Calculated properties

Li₂InSn (space group Fm3̄m, No. 225) by DFT (PBEsol) => electronic density of states near the Fermi level (within about 0.2 eV) 0.292 states/eV per atom
Pd₂CoNiGe₂ (space group P6̄m2, No. 187) by optB86b-vdW => electronic density of states near the Fermi level (within about 0.2 eV) 0.587 states/eV per atom
ordered Zr₀.₂₅Ti₀.₇₅Si₀.₅Ge₀.₅ (space group Pmmm, No. 47), pressure: 12 GPa by r2SCAN meta-GGA => electronic density of states near the Fermi level (within about 0.2 eV) 0.488 states/eV per atom
TaSi₄CGe₄ (space group Imm2, No. 44) by r2SCAN+rVV10 => electronic density of states near the Fermi level (within about 0.2 eV) 0.381 states/eV per atom
L12 Pt₃Zn by rVV10 => electronic density of states near the Fermi level (within about 0.2 eV) 1.007 states/eV per atom
CrTiHfN3 (space group I4mm), +4.5% shear strain between [110] and [001] by r2SCAN meta-GGA => electronic density of states near the Fermi level (within about 0.2 eV) 0.359 states/eV per atom, spin polarization near the Fermi level 1.29 %, largest on-site spin moment 2.733 μ_B
CaZn2Sb2 (space group P-3m1), at 1 GPa by DFT (PBE) => electronic density of states near the Fermi level (within about 0.2 eV) 0.041 states/eV per atom
SrN₂ (space group I4/mmm, No. 139) by r2SCAN meta-GGA => electronic density of states near the Fermi level (within about 0.2 eV) 0.500 states/eV per atom, ⟨v_F⟩ 5.196 10⁵ m/s